Calculated properties

r2SCAN+rVV10 predicts that a Cr-for-Cd substitution (Cr_Cd) in hawleyite (CdS) (1 out of 16) has a total magnetization of the cell of 4 μ_B and a largest on-site spin moment of 3.486 μ_B.
hybrid DFT (HSE06) predicts that a neutral interstitial N atom (N_i) in AgCo2Ru in P3m1 (simulation box of 36 atoms) has a total magnetization of the cell of 43.7 μ_B and a largest on-site spin moment of 2.200 μ_B.
DFT (r2SCAN) gives a Bi-for-S substitution (Bi_S) (site 2 of 3) in CuLa3GeS7 in P63 (1 out of 14) a total magnetization of the cell of 1 μ_B and a largest on-site spin moment of 0.230 μ_B.
r2SCAN+D3(BJ) gives a Cu-for-Mo substitution (Cu_Mo) in Mo2ZrO8 in P-3m1 (16.7% Cu doping) a total magnetization of the cell of 5 μ_B and a largest on-site spin moment of 1.321 μ_B.
DFT (r2SCAN) predicts that a neutral vacant U site (Va_U) in USb in Fm-3m (simulation box of 32 atoms) (remark: doubtful) has a total magnetization of the cell of 39.17 μ_B.
DFT (PBEsol) predicts that a Nb-for-In substitution (Nb_In) in beta-InSe (1 out of 16) (remark: doubtful: the moment doesn't fit the electron count, so bands are partly filled on this k-mesh) has a total magnetization of the cell of 1.867 μ_B and a largest on-site spin moment of 1.730 μ_B.
r2SCAN+rVV10 predicts that a Cd-for-Mn substitution (Cd_Mn) in MnCsF4 in P4/n (1 out of 4) has a total magnetization of the cell of 11 μ_B and a largest on-site spin moment of 3.311 μ_B.
DFT (PBEsol) predicts that a neutral vacant In site (Va_In) (site 2 of 3) in Ga5In3N8 in Pm (simulation box of 32 atoms) (remark: doubtful: the moment doesn't fit the electron count, so bands are partly filled on this k-mesh) has a total magnetization of the cell of 2.899 μ_B and a largest on-site spin moment of 0.531 μ_B.
r2SCAN+rVV10 predicts that Pb substituting for In in hexagonal InGaO3 in P63/mmc (16.7% Pb) has a total magnetization of the cell of 0.938 μ_B and a largest on-site spin moment of 0.198 μ_B.
DFT (r2SCAN) gives a neutral vacant O site (Va_O) (site 7 of 8) in Fe2MgP2O8 in P1 (simulation box of 26 atoms) a total magnetization of the cell of 16 μ_B and a largest on-site spin moment of 3.685 μ_B.
DFT (r2SCAN) predicts that a Lu-for-Ba substitution (Lu_Ba) in NiBa3O4 in R-3c (1 out of 12) has a total magnetization of the cell of 7 μ_B and a largest on-site spin moment of 1.398 μ_B.
DFT (LDA) gives a Nb-for-Hf substitution (Nb_Hf) (site 2 of 2) in ZrHf3O8 in I-42m (1 out of 12) a total magnetization of the cell of 0.998 μ_B and a largest on-site spin moment of 0.691 μ_B.
DFT (r2SCAN) gives a Cr-for-Cu substitution (Cr_Cu) in a sheet of CuGeO3 (1 out of 6) a total magnetization of the cell of 7 μ_B.
DFT (r2SCAN) gives an In-for-Zn substitution (In_Zn) (site 2 of 2) in ZnBeTe2 in Cm (1 out of 8) a total magnetization of the cell of 1 μ_B and a largest on-site spin moment of 0.227 μ_B.
vdW-DF-cx predicts that Sc substituting for Mg in wolframite-type MgWO4 in P2/c (1 in 4) has a total magnetization of the cell of 1 μ_B and a largest on-site spin moment of 0.328 μ_B.
PBEsol+U gives a Fe-for-Cd substitution (Fe_Cd) in chalcopyrite CdSiP2 (1 out of 10) a total magnetization of the cell of 4 μ_B and a largest on-site spin moment of 3.551 μ_B.
DFT (r2SCAN) gives a Cr-for-W substitution (Cr_W) in δ-WN in P-6m2 (1 out of 18) (remark: doubtful: the cell may not be fully relaxed) a total magnetization of the cell of 3.099 μ_B and a largest on-site spin moment of 2.794 μ_B.
DFT (r2SCAN) predicts that a neutral S vacancy (site 1 of 4) in TiSnS4 in P-3m1 (36-atom cell) has a total magnetization of the cell of 2 μ_B and a largest on-site spin moment of 0.504 μ_B.
optPBE-vdW gives a Bi-for-Se substitution (Bi_Se) in Zn2Hg2S3Se in Cm (1 out of 4) (remark: doubtful) a total magnetization of the cell of 0.185 μ_B and a largest on-site spin moment of 0.047 μ_B.
DFT (PBEsol) gives a Rh-for-Ru substitution (Rh_Ru) in RuNa4H6 in R-3c (1 out of 4) (remark: doubtful) a total magnetization of the cell of 0.407 μ_B and a largest on-site spin moment of 0.067 μ_B.
DFT (PBEsol) predicts that a neutral vacant N site (Va_N) in RuBa2N2 in I4/mmm (simulation box of 25 atoms) has a total magnetization of the cell of 3 μ_B and a largest on-site spin moment of 0.784 μ_B.
DFT (r2SCAN) predicts that Pd substituting for Si in chalcopyrite MgSiP2 in I-42d (1 in 16) has a total magnetization of the cell of 2 μ_B and a largest on-site spin moment of 0.400 μ_B.
DFT (r2SCAN) predicts that a Zr-for-In substitution (Zr_In) in hexagonal InGdO3 (1 out of 6) (remark: doubtful) has a total magnetization of the cell of 41.66 μ_B and a largest on-site spin moment of 6.929 μ_B.
DFT (PBEsol) predicts that a Ge-for-N substitution (Ge_N) in ZnBa3N2O in P4/mmm (1 out of 8) (remark: doubtful: the moment doesn't fit the electron count, so bands are partly filled on this k-mesh) has a total magnetization of the cell of 0.598 μ_B and a largest on-site spin moment of 0.090 μ_B.
v2-sregTM gives a Cr-for-Si substitution (Cr_Si) in stishovite (SiO2) (1 out of 16) a total magnetization of the cell of 2.017 μ_B and a largest on-site spin moment of 1.888 μ_B.
TASK predicts that a Fe-for-Li substitution (Fe_Li) in Li2O in Fm-3m (1 out of 32) has a total magnetization of the cell of 3 μ_B and a largest on-site spin moment of 2.675 μ_B.
DD-r2SCANH predicts that Cu substituting for Zn (site 4 of 6) in Zn6S3Se2Te in P3m1 (1 in 18) (remark: doubtful) has a total magnetization of the cell of 0.000 μ_B and a largest on-site spin moment of 0.156 μ_B.
DFT (LDA) predicts that Bi substituting for Zn in ZnGaAlS4 in I-4 (1 in 5) has a total magnetization of the cell of 1 μ_B and a largest on-site spin moment of 0.665 μ_B.
vdW-DF-C09 gives a Br-for-O substitution (Br_O) in lithium niobate-type TiMgO3 (1 out of 24) a total magnetization of the cell of 1 μ_B and a largest on-site spin moment of 0.596 μ_B.
BLYP gives a neutral Na vacancy in KNaNbOF5 in P4/nmm (36-atom cell) a total magnetization of the cell of 1 μ_B and a largest on-site spin moment of 0.274 μ_B.
r2SCAN+rVV10 gives a Pd-for-Al substitution (Pd_Al) in Al2MgO4 spinel (1 out of 16) a total magnetization of the cell of 1 μ_B and a largest on-site spin moment of 0.582 μ_B.
optB86b-vdW gives an As-for-Se substitution (As_Se) (site 2 of 5) in Sn2Zr2S3Se5 in P3m1 (1 out of 20) (remark: doubtful: the moment doesn't fit the electron count, so bands are partly filled on this k-mesh) a total magnetization of the cell of 0.556 μ_B and a largest on-site spin moment of 0.084 μ_B.